HSE06 on r²SCAN geometries run on amorphous Ga-Zn mixed oxide with a molar Ga-to-Zn ratio of 1:2, Zn atom (neighbours O at 1.94, 2.00, 2.05, 2.19 and 2.25 Å; nearest metal Ga at 2.75 Å; 4.49 Å from the defect) at an O vacancy (charge +1; the missing O was bonded to 2 Ga and 1 Zn; nearest metals Zn at 1.4 Å, Ga at 2.1 Å, Ga at 2.5 Å, Ga at 2.7 Å and Ga at 3.3 Å) (remark: not checked against measurements; a learned potential made the glass; the isotropic part lacks core polarization; this form is never the stable one in HSE06) finished: zinc-67 isotropic hyperfine constant = 10.2 MHz, ⁶⁷Zn hyperfine principal value (smallest in magnitude) = 9.5 MHz, intermediate-magnitude principal value of the ⁶⁷Zn hyperfine tensor = 9.8 MHz, largest-magnitude ⁶⁷Zn A-tensor principal component = 11.2 MHz